Formula  Symmetry  Method  Remark  Energy of mixing from ScGa2AlO6 and ScIn2AlO6 in the Cm structure [meV/atom]
ScInGaAlO6  Cm  DFT (LDA)  doubtful: the cell and its end members may not have kept one structure  33.12